DFT results

Formula; Symmetry; System; Method; Remark; Electronic DOS in a window of about ±0.2 eV centered on the Fermi energy [states/eV per atom]
tetragonal Hf2Co2Au (1 0 0); P4/mbm; slab thickness = 10.4 Å; LDA; -; 1.015
tetragonal ScZrP2 (1 1 0); P4/mmm; slab thickness = 10.5 Å; GGA-PBEsol; -; 0.279
hexagonal CaNi2Ga (11-20); P6_3/mmc; slab thickness = 10.2 Å; HSE; doubtful; 0.581
monoclinic Pd8SbSe2 (1 0 0); C2/m; slab thickness = 20.9 Å; r²SCAN; -; 0.444